Simulation summary

DFT-PBEsol run on ordered Hg0.2Zn0.8Te (I-4) finished: direction-averaged hole mass m_h (harmonic mean) = 0.146 mₑ
LAK run on Sn2O3 (P21/c), on the lattice of Pb2O3 finished: direction-averaged hole mass m_h (harmonic mean) = 1.488 mₑ
vdW-DF-C09 run on yavapaiite-type BaO8P2Sn (remark: doubtful) finished: direction-averaged hole mass m_h (harmonic mean) = 2.801 mₑ
PBEsol+D3 run on B5GaN3P3 (Amm2) finished: direction-averaged hole mass m_h (harmonic mean) = 0.168 mₑ
PBE+D3 run on cubic diamond (C) finished: direction-averaged hole mass m_h (harmonic mean) = 0.347 mₑ [experiment: hole mass 1.1 m_e (diamond, single crystal, effective mass from Hall data, natural p-type, Hall measurements)]
PBE+D3(BJ) run on O4SZn2 (P2/c), +0.75% (001) biaxial strain finished: direction-averaged hole mass m_h (harmonic mean) = 0.674 mₑ, strain energy E_s = 0.233 meV atom⁻¹, mean biaxial stress (tension positive) = 0.587 GPa
GFN1-xTB (tight binding) run on PbSi4C5 (R3m) finished: direction-averaged hole mass m_h (harmonic mean) = 1.454 mₑ
DFT (r2SCAN) run on cubic BaCl2 (Fm-3m), ε = +1.5% along [001], all other strain components zero finished: direction-averaged hole mass m_h (harmonic mean) = 1.275 mₑ
LAK run on SrAl2SnO6 (strontium aluminum tin oxide) (I-42m) finished: direction-averaged hole mass m_h (harmonic mean) = 1.304 mₑ
WC run on cubic AlLaO3, -3% uniaxial deformation along [110] (remark: doubtful) finished: direction-averaged hole mass m_h (harmonic mean) = 0.922 mₑ
vdW-DF-C09 run on LiScO2 (lithium scandium oxide) (P6_3/mmc) finished: direction-averaged hole mass m_h (harmonic mean) = 1.127 mₑ
DFT (LDA) run on ordered Na0.75Li0.25S (P-3m1), -1.2% (0001) biaxial strain finished: direction-averaged hole mass m_h (harmonic mean) = 1.183 mₑ, strain energy E_s = 1.669 meV atom⁻¹, mean biaxial stress (tension positive) = -1.171 GPa
vdW-DF-cx run on BaPb2Sn3O9 (barium lead tin oxide) (P4/mmm) (remark: doubtful) finished: direction-averaged hole mass m_h (harmonic mean) = 1.337 mₑ
DFT-PBEsol run on anti-CdCl2-type Cs2O finished: direction-averaged hole mass m_h (harmonic mean) = 2.314 mₑ
r²SCAN+rVV10 run on NaNbO6Sb2 (P4mm), at 1 GPa finished: direction-averaged hole mass m_h (harmonic mean) = 1.079 mₑ
vdW-DF run on cubic perovskite CaHfO3 (Pm-3m) (remark: doubtful) finished: direction-averaged hole mass m_h (harmonic mean) = 1.329 mₑ